Calculated properties

Task: estimate the r2SCAN meta-GGA result for orthorhombic Ga2S3 (space group Imm2) (remark: signs depend on the cell's orientation).
Answer: piezoelectric strain coefficient (d15) 9.5 pC/N, piezoelectric strain coefficient (d24) 9.1 pC/N, piezoelectric strain coefficient (d31) 1.1 pC/N, piezoelectric strain coefficient (d32) 1.0 pC/N and piezoelectric strain coefficient (d33) -2.2 pC/N

Task: estimate the r2SCAN+rVV10 and r2SCAN result for tetragonal Hg2Cd2ZnTe5 (space group I-4m2) (remark: signs depend on the cell's orientation).
Answer: piezoelectric strain coefficient (d15) -3.2 pC/N and piezoelectric strain coefficient (d31) -1.6 pC/N

Task: estimate the r2SCAN meta-GGA result for tetragonal Zn2GeS4 (space group I-42m) (remark: signs depend on the cell's orientation).
Answer: piezoelectric strain coefficient (d14) 2.0 pC/N and piezoelectric strain coefficient (d36) 5.5 pC/N

Q: What does r2SCAN meta-GGA give for trigonal InGaSiF6 (space group P3m1) (remark: signs depend on the cell's orientation)?
A: The piezoelectric strain coefficient (d15) is -22.0 pC/N, the piezoelectric strain coefficient (d22) is -29.3 pC/N, the piezoelectric strain coefficient (d31) is 14.5 pC/N and the piezoelectric strain coefficient (d33) is 18.5 pC/N.

Q: What does r2SCAN meta-GGA give for cubic Ag3Sn2Ge3P6 (space group I-43m) (remark: signs depend on the cell's orientation)?
A: The piezoelectric strain coefficient (d14) is -0.1 pC/N.

Q: What does r2SCAN meta-GGA give for SrHfSi2O7 (space group C2) (remark: signs depend on the cell's orientation)?
A: The piezoelectric strain coefficient (d14) is 2.2 pC/N, the piezoelectric strain coefficient (d16) is 8.8 pC/N, the piezoelectric strain coefficient (d21) is 0.9 pC/N, the piezoelectric strain coefficient (d22) is -1.0 pC/N, the piezoelectric strain coefficient (d23) is -1.2 pC/N and the piezoelectric strain coefficient (d25) is 1.2 pC/N.

Q: What does r2SCAN+U and HSE06 give for triclinic LaCuFeO4(O2) (space group P1) (remark: signs depend on the cell's orientation)?
A: The piezoelectric strain coefficient (d11) is 5.0 pC/N, the piezoelectric strain coefficient (d12) is -1.8 pC/N, the piezoelectric strain coefficient (d13) is -4.1 pC/N, the piezoelectric strain coefficient (d14) is -2.2 pC/N, the piezoelectric strain coefficient (d15) is -11.4 pC/N and the piezoelectric strain coefficient (d16) is -7.7 pC/N.